Calculated properties

According to PBEsol, the (010) surface plane of YSc2InN4 (No. 12) (thickness t = 6.6 Å) has an electron affinity (EA) of 2.9 eV.
At the revPBE level, the (11-20) surface plane of AuYS2 (No. 156) (thickness t = 6.6 Å) shows an electron affinity (EA) of 3.3 eV.
At the optB88-vdW level, the (100) surface plane of barium zinc oxysulfide (No. 63) (thickness t = 5.9 Å) shows an electron affinity (EA) of 2.1 eV.
At the PBEsol level, the (10-10) surface of wurtzite HgSe (P63mc) (7.5 Å film) shows an electron affinity (EA) of 4.8 eV.